First-principles data

Crystal  Space group  Case  Functional  Remark  Result
Au3In4Bi3  P3m1  -  HSE12  doubtful  average DOS within approximately ±0.2 eV of the Fermi level 0.320 states/eV per atom
HfNbAu  P4/nmm  (100) surface, 6.8 Å film  HSE  -  average DOS within approximately ±0.2 eV of the Fermi level 0.579 states/eV per atom
SrMg6La5  Immm  (100) surface, 8.3 Å film  GGA-PBEsol  -  average DOS within approximately ±0.2 eV of the Fermi level 1.127 states/eV per atom
As1 Pd3 Se1  C2/m  -  r2SCAN+rVV10  -  average DOS within approximately ±0.2 eV of the Fermi level 0.548 states/eV per atom
Ge4 Ir1  Ccce  (001) facet, d_slab = 5.7 Å  HSEsol  -  average DOS within approximately ±0.2 eV of the Fermi level 0.349 states/eV per atom
ZrIn2Al  I4/mmm  -  WC  -  average DOS within approximately ±0.2 eV of the Fermi level 0.348 states/eV per atom; avg. Fermi velocity v_F 6.267 10⁵ m/s
Rh (rhodium)  R-3m  (0001) facet, d_slab = 19.6 Å  r2SCAN+SOC  -  average DOS within approximately ±0.2 eV of the Fermi level 1.579 states/eV per atom
VGe2  P6222  -  HSE  -  average DOS within approximately ±0.2 eV of the Fermi level 0.441 states/eV per atom
Ru1 Ta5 W4  P4/mmm  (110) facet, d_slab = 9.0 Å  rev-vdW-DF2  -  average DOS within approximately ±0.2 eV of the Fermi level 0.798 states/eV per atom
Al4 Ni1 Rh2  R-3m  -  HSE  -  average DOS within approximately ±0.2 eV of the Fermi level 0.227 states/eV per atom
Ag2 Ga1 Sc4 Zn1  R-3m  -  SOGGA  -  average DOS within approximately ±0.2 eV of the Fermi level 0.897 states/eV per atom
Al1 Ir1 Ni1 Y2  Imm2  -  GGA-PBEsol  -  average DOS within approximately ±0.2 eV of the Fermi level 0.757 states/eV per atom
Bi2 Ca1 Sn2  R-3m  (10-11) facet, d_slab = 11.6 Å  TM  -  average DOS within approximately ±0.2 eV of the Fermi level 0.465 states/eV per atom
Al6 Cu3 Ir1  P3m1  (11-20) facet, d_slab = 4.1 Å  LDA  -  average DOS within approximately ±0.2 eV of the Fermi level 0.483 states/eV per atom
C3 Ge1 Si3 Sn1  Amm2  (010) facet, d_slab = 17.2 Å  HSE  doubtful  average DOS within approximately ±0.2 eV of the Fermi level 0.192 states/eV per atom
CaMgAuIn  -  (110) film, about 12 Å thick (on the ordered crystal's own axes), with Al for the outermost In  GGA-PBEsol  -  average DOS within approximately ±0.2 eV of the Fermi level 0.516 states/eV per atom
Ni3 Rh1  I4/mmm  (100) facet, d_slab = 7.1 Å  HSEsol  doubtful: the cells may be in different spin or electronic states, so their differences needn't come from the stated change  average DOS within approximately ±0.2 eV of the Fermi level 0.250 states/eV per atom; near-E_F spin polarization -9.38 %; maximum local spin moment 1.127 μ_B
Hf4GeSi  P4/mcc  (101) surface, 8.1 Å film  GGA-PBEsol  -  average DOS within approximately ±0.2 eV of the Fermi level 0.725 states/eV per atom
Co3 Cr1  I4/mmm  (100) facet, d_slab = 3.5 Å  GGA-PBEsol  -  average DOS within approximately ±0.2 eV of the Fermi level 1.853 states/eV per atom; near-E_F spin polarization 10.95 %; maximum local spin moment 3.150 μ_B
Cu1 Ga4 Y5  P4/mmm  -  HISS  -  average DOS within approximately ±0.2 eV of the Fermi level 0.471 states/eV per atom
Pd1 Pt1 Si2  P21/m  (010) facet, d_slab = 7.1 Å  r²SCAN  -  average DOS within approximately ±0.2 eV of the Fermi level 0.336 states/eV per atom
Bi1 Te1 U1  P4/nmm  (101) facet, d_slab = 7.8 Å  r²SCAN  -  average DOS within approximately ±0.2 eV of the Fermi level 0.628 states/eV per atom; near-E_F spin polarization 68.34 %; maximum local spin moment 2.815 μ_B
PdIn4  P4/nbm  -  EV93  -  average DOS within approximately ±0.2 eV of the Fermi level 0.392 states/eV per atom
Ca1 Rh5 Y4  P4/mmm  (101) facet, d_slab = 10.0 Å  MS-B86bl  -  average DOS within approximately ±0.2 eV of the Fermi level 0.535 states/eV per atom